Calculated properties

Task: estimate the PET-MAD result for Th11Os14Ta4B2O20 in P4/mmm (temperature: 1200).
Answer: difference between the largest and the smallest expansion along the cell's axes, from 300 K to 1200 K, in dynamics under a universal potential 2.9 10⁻⁶/K